Simulation summary

Within rev-vdW-DF2, the band of the skeletal bend at Ru bonded to C and 9 Ru (mixed with the skeletal bend at CH2 bonded to C and three Ru; antisymmetric Ru-C stretch of CH2 bonded to C and three Ru; one mode per cell) at the reacting site before the step Et* → CH2=CH2* + H* (earlier: Et is adsorbed alone) on pristine Ru(0001) slab (cell area 1.0 nm²) (remark: such values missed their lab check in r2SCAN+rVV10) is found to have a harmonic vibrational wavenumber ν̃ of 308 cm^-1.
a 5-atom Sn cluster on bare ZrN(100) (unreacted with the surface) was studied in RPBE (remark: the same calculation in r2SCAN+rVV10 missed its lab check; the program warned about an electronic state), where its ΔE(upright or heaped − flat-lying) equals 0.33 eV.
Within HSE, B on Si's site next to Te on Si's site in diamond cubic Si (Fd-3m) (net spin 0 μB at charge +1 and 1 μB at charge 0) (remark: depends on the cell's size) is found to have a (+1/0) thermodynamic transition level above the valence band edge of 1.04 eV and a (+1/0) thermodynamic transition level below the conduction band edge of 0.09 eV.
The reaction H(g) + H* → H2(g) (abstraction by a radical) at a surface Si atom at a step's edge on H-terminated 4H-SiC(000-1) with bilayer steps (2.62 nm² surface cell) was studied in RPBE//r²SCAN+rVV10 (remark: not checked against measurements), where its reaction energy from separated reactants to adsorbed products, before desorption equals -0.88 eV and its energy required to desorb the gaseous product equals -0.01 eV.
Within r²SCAN+rVV10, zb-GaN:Sr,Hf with Sr on 16.7% and Hf on 16.7% of cation sites (zero stress, one Ga$_{32}$Sr$_8$Hf$_8$N$_{48}$ special quasirandom structure (SQS)) is found to have an effective coordination number (ECN) of N of 3.4 and an average bond length of N of 1.991 angstrom.
Within DD-RSH-CAM, Cr$_{Ge}$ in Ge$_4$SeS$_3$ (P-1, #2) (ordered alloy, 2i site coordinated by 2 S and 1 Se, mean distance 2.48 Å) (remark: this charge state isn't settled) is found to have a r$_{min}$(Cr–S), charge state q = 0 of 2.46 angstrom, a chromium displacement from the lattice site in the 0 charge state of 0.67 angstrom, a r$_{min}$(Cr–S), charge state q = -2 of 2.50 angstrom and a chromium displacement from the lattice site in the -2 charge state of 0.82 angstrom.
Within binary-encounter-Bethe (BEB) theory on Hartree-Fock orbitals with an ωB97M-V threshold, gaseous Se(NMe2)2 (name: bis(dimethylamido)selenium) (remark: this method missed its lab check) is found to have a peak electron-impact total ionization cross section (TICS) of 19.4 Å².
Within PBEsol on r²SCAN geometries, rhenium diffusion by exchange with a vacancy in RuAl (Pm-3m, #221) (initial configuration Re on Ru site plus V(Ru), ground-state pair has Re shifted to the Al site) (remark: the same calculation in r2SCAN missed its lab check; an upper bound) is found to have a diffusion activation energy at constant vacancy concentration of 2.29 eV.